InGaAl₆As₆BiSb (space group #8) by r2SCAN → energy of mixing ΔE_mix (reference states: In₂Al₆As₆BiSb and Ga₂Al₆As₆BiSb, both in space group Cm) -0.697 meV atom⁻¹